{"compound": "reaction Ir(hfac)(CO)2(g) + 5/2 CH3OH(g) → Ir(s) + 5/2 CHCF(g) + 2 CO2(g) + 5/2 HCHO(g) + 7/2 HF(g)", "system": "hfac: hexafluoroacetylacetonate", "method": "CCSD(T) with measured sublimation enthalpies", "enthalpy change of the reaction at 298 K [eV]": 6.82}